DFT results

Calculations on Ag2Al2TeSe3 (space group C2) with PET-OMAD-S+D3(BJ) (machine-learned potential) yield a cell volume per atom of 24.6 A^3/atom.